DFT results

compound & symmetry & theory & remark & highest optical phonon frequency at Γ [cm-1] \\
\hline
Ga4AlN3P2 & R3m & DFT-PBEsol & without LO-TO splitting & 706 \\
Fe2CoNi & Pmmm & MACE-MPA-0 (machine-learned potential) & without LO-TO splitting & 223 \\
Al2PAs & R3m & SevenNet-l3i5 (machine-learned potential) & without LO-TO splitting & 401 \\
InGaSe2 & P-3m1 & PBE+D3(BJ) & without LO-TO splitting & 269 \\